Simulation summary

Formula; Symmetry; System; Theory; Remark; Result
trigonal Sn2PtS3Se3; P3m1; at 2 GPa; r2SCAN+D3(BJ); -; theoretical minimum direct energy gap 1.214 eV
rhombohedral Na2LaO6I; R-3; -; GGA-PBEsol; -; K_0 93 GPa
L12 Pt3Ge; Pm-3m; -; r²SCAN; without LO-TO splitting; highest phonon wavenumber at q = 0 (without LO–TO splitting) 178 cm^-1
Rb2AsPSe6; Imm2; -; r2SCANh+SOC; doubtful: it includes the strain energy of another functional's geometry; ΔH_mix relative to RbPSe3 (Immm) and RbAsSe3 (Immm) 1.116 meV per atom